Task: estimate the r2SCAN+U+rVV10 result for tungsten molybdenum oxide (WMoO6) (space group #14).
Answer: G 55 GPa and Young's modulus E 131 GPa

Task: estimate the r2SCAN+rVV10 result for potassium indium arsenide (K3InAs2) (space group #72).
Answer: G 10 GPa and Young's modulus E 25 GPa

Task: estimate the r2SCAN+rVV10 result for Sr2AgAsTe (space group P63/mmc).
Answer: G 30 GPa and Young's modulus E 75 GPa

Task: estimate the GGA-PBEsol result for normal spinel Mg2TiO4.
Answer: G 82 GPa and Young's modulus E 211 GPa

Q: What does r²SCAN give for Ni2Zn3Ge (space group Fd-3m)?
A: The G is 54 GPa and the Young's modulus E is 143 GPa.

Task: estimate the r²SCAN result for SrCa3Cu4N4 (space group P-42m).
Answer: G 50 GPa and Young's modulus E 128 GPa

Q: What does GGA-PBEsol give for intermetallic Ti3CuAu2 (space group #51)?
A: The G is 59 GPa and the Young's modulus E is 156 GPa.

Q: What does r2SCAN+rVV10 give for Zn5In2Sn5N12 (space group Pc)?
A: The G is 66 GPa and the Young's modulus E is 173 GPa.